First-principles data

Compound, System, Method, Remark, Result
O vacancy near the HfO2/SiO2/Si0.75Ge0.25(001) interface (Si0.75Ge0.25 strained to Si), "2.2 Å into the amorphous SiO2 from interface 1, the upper (001) face of Si0.75Ge0.25 against SiO2, at a site bonded to 2 Si", HSE06, one site in one model; this method missed its lab check, "29Si isotropic hyperfine interaction at the main spin-bearing atom, charge state +1 -1281.5 MHz"
gas-phase dissociative electron attachment e⁻ + Me2O → OCH3 + CH3⁻, parent molecule: dimethyl ether, PBE0-D3(BJ)//ωB97X-D3(BJ), not checked against measurements, thermochemical onset at 0 K 3.43 eV
the gas-phase dissociative ionization e⁻ + tBuSH → tBu⁺ + SH + 2 e⁻, parent molecule: tert-butanethiol, ωB97M-V//ωB97X-D3(BJ), not checked against measurements, thermochemical onset at 0 K 9.66 eV
Si, "Al at an interstitial site, charge +2, spin 1/2, about Td symmetry, nucleus: Si with 4 Si at 2.36 to 2.43 Å and 1 Al at 2.48 Å, 2.48 Å from the atom with the most spin, mean of 4 alike", PBEsol on HSE06 geometries, another electronic state than HSE06's; not a gapped ground state in this method, net spin within the atom's Voronoi cell 0.003 electrons
low-density a-InGaZnO4 model with ρ = 5.53 g·cm⁻³, "96 O atoms, pristine structure from quench run 2", r2SCAN, not checked against measurements; a learned potential made the glass, "mean initial-state O 1s core-level shift (CLS) of the 9 sites with 2 Ga and 1 Zn nearest neighbours, relative to the mean binding energy of all O sites -0.03 eV; mean initial-state O 1s core-level shift (CLS) of the 3 sites with 2 Ga and 2 Zn nearest neighbours, relative to the mean binding energy of all O sites 0.68 eV; mean initial-state O 1s core-level shift (CLS) of the 4 sites with 1 Ga and 2 Zn nearest neighbours, relative to the mean binding energy of all O sites -0.39 eV; mean initial-state O 1s core-level shift (CLS) of the 11 sites with 2 In and 1 Ga nearest neighbours, relative to the mean binding energy of all O sites -0.25 eV; mean initial-state O 1s core-level shift (CLS) of the 3 sites with 2 In and 2 Ga nearest neighbours, relative to the mean binding energy of all O sites 0.05 eV; average initial-state O 1s binding energy shift of the 9 atoms coordinated by 2 In, 1 Ga and 1 Zn relative to the overall O average 0.37 eV"
O at the coincidence interface of Ir(111) with two sheets of graphene, "one solute atom per 0.83 nm², matched at 13:16 surface cells, rotated by 13.9°, graphene strained by -0.5% and -0.5%", r2SCAN+rVV10, "not checked against measurements; an idealized interface, with no sites tried inside the graphene", free-surface segregation energy of a solute from a substitutional site in bulk Ir to the Ir fracture surface (negative if bound) -3.94 eV
amorphous In-Zn-O with In:Zn = 2:1, "O atom (neighbours In at 2.14 Å (which has 6 O), In at 2.15 Å (4 O), In at 2.22 Å (6 O); 2.65 Å from the defect) at interstitial H (charge -1; as H on metal; nearest metals Zn at 1.7 Å, In at 1.8 Å, Zn at 3.0 Å, In at 3.2 Å and In at 3.3 Å)", HSE06 ΔSCF on r2SCAN geometries, "not checked against measurements; a learned potential made the glass; usually not the lowest form at this charge; without the cell's charged background, about 0.2 eV higher per unit of positive charge", O 1s core-level binding energy shift relative to the O average in the defect-free film 0.03 eV
amorphous In-Ga-Zn oxide (In:Ga:Zn = 4:2:3), "O atom (bonded to 3 In and 1 Zn; 3.51 Å from the defect) at an O vacancy (charge +2; the missing O was bonded to 3 In and 1 Ga; nearest metals In at 2.0 Å, In at 2.4 Å, In at 2.7 Å, Ga at 2.9 Å and In at 3.2 Å)", LAK on r2SCAN geometries, such values missed their lab check; a learned potential made the glass, C_Q (e²qQ/h) of ¹⁷O -1.52 MHz
"near-interface O vacancy with 2 N substituted for 2 O beside it, for amorphous HfO2 on amorphous In2O3", 1.3 Å into the a-In2O3 from interface 1, HSE06, one site in one model, M_tot (spin) for charge state 0 0.00 μ_B
crystalline germanium (Fd-3m) doped to 1.4×10²¹ cm⁻³ with substitutional antimony (3.12 atomic percent), "periodically repeated neutral dopants, lattice constants fixed at the undoped r2SCAN values, no SOC, L-point conduction band edge", TASK on r2SCAN geometries, the same calculation in HSE06 missed its lab check; the sampled k-points may miss some valleys, absorption-edge blueshift for the pristine host with as many added electrons and a uniform compensating background 0.659 eV; optical effective mass of the undoped host with the same number of electrons added in a jellium background 0.193 m₀; unscreened free-carrier plasma energy of the undoped crystal with as many electrons and a uniform neutralising background 3.12 eV
gas-phase reaction cyclo[CH2CH2CH2CH2CH2CH2] → cyclo[CH2CH2CH2CH2CHCH] + H2, -, r2SCAN+rVV10//PBE0-D3(BJ), not checked against measurements, 298 K enthalpy of reaction 122.9 kJ mol⁻¹
oxygen vacancy near the interface of (0001)-oriented Al0.25Ga0.75N with Al2O3, "1.1 Å deep in a-Al2O3 on N-face Al0.25Ga0.75N (000-1), interface 2", HSE06, one site in one model; one charge is only metastable; the glass itself may hold the carrier; the defect moves or rebonds away from this site; this method missed its lab check, "ε(0/-1) − E_VBM, Al0.25Ga0.75N 3.99 eV; ε(-1/-2) − E_VBM, Al0.25Ga0.75N 4.33 eV"